Simulation summary

| formula | case | method | remark | log10 of the gas-surface reaction rate per open site in s⁻¹ at 1 Torr and 25 °C, gas phase as the initial state | log10 of the gas-surface reaction rate per open site in s⁻¹ at 1 Torr and 250 °C, gas phase as the initial state | log10 of the gas-surface reaction rate per open site in s⁻¹ at 1 Torr and 600 °C, gas phase as the initial state |
|---|---|---|---|---|---|---|
| α-cristobalite SiO2(101) with 4.9 ≡Si-OH per nm² (one OH per surface Si bearing it) | etch step H(g) → H (on its neighbour O), with none of the surface's bonds parted, though O-Si is stretched to 2.3 Å (the first reaction of H• near the Si-O back bond of (*O)2(*S)SiF; S in place of one of the site's O neighbours), lateral cell area of 1.63 nm² | transition-state theory on rev-vdW-DF2//r2SCAN+rVV10 | r2SCAN+rVV10 missed its lab check on barriers; another bond may react more easily; semilocal DFT tends to lower or remove radicals' barriers | -14.6 | -6.2 | -1.7 |